Computed values

Compound  Symmetry  Method  Distance to the next valence band [eV]
RbK2MgCl5  Immm  r2SCAN+rVV10  0.09
LiBa3SbO6  R-3c  r2SCAN  0.00
RbGeB₃O₇  Pna2₁  r2SCAN  0.00
C3H9Al3NO14P3  Cc  r2SCAN+rVV10  0.00
SnGe₄O₉  C2  r2SCAN  0.73
K₃Ag₃CdBr₈  R3̄m  r2SCAN+rVV10  0.00
Cs₂PbV₂O₇  R3̄m  r2SCAN  0.26
Tl₄O₃  P2₁/m  r2SCAN+rVV10  0.25
H₂SO₅  Pbca  r2SCAN+rVV10  0.00
Li₃PtRh₃O₈  R3̄m  r2SCAN  0.13
YBiSiO₅  Pbca  r2SCAN  0.00
FrLu₃F₁₀  P3m1  r2SCAN  0.00
LiS₂  P2₁/c  r2SCAN  0.18
NaSr2AcF8  Pmmm  r2SCAN  0.23
LaBiS₃  P2₁/m  r2SCAN+rVV10  0.48
PtP₄F₁₂  I4̄3m  r2SCAN+rVV10  0.00
KPdF₅  C2/c  r2SCAN  0.00
CdNbO₃F  P2₁/m  r2SCAN  0.00
HoZnPO  R-3m  r2SCAN  0.00
Lu2PbAt2  P-3m1  r2SCAN+rVV10  0.00
Al₃BC₃  P6₃cm  r2SCAN  0.00
C7H8N4  P21212  r2SCAN+rVV10  0.00
TlAgB2Cl8  R-3  r2SCAN+rVV10  0.04
CsNa2Au3Sb2  R-3m  r2SCAN+rVV10  0.00
Ba₂PdF₆  Cmce  r2SCAN  0.00
K₃PrDy₂Te₆  C2/m  r2SCAN+rVV10  0.00
Na₄Dy₃ScTe₈  R3̄m  r2SCAN+rVV10  0.00
LiSrYS3  C2/m  r2SCAN  0.05
HgGa₂Br₈  C2/m  r2SCAN+rVV10  0.00
C₂H₈Cl₆CuNZr  P2₁/c  r2SCAN+rVV10  0.00
ordered RbMg₀.₅Cd₀.₅As  P4̄m2  r2SCAN+rVV10  0.00
CsCuSc2S4  Cmcm  r2SCAN  0.00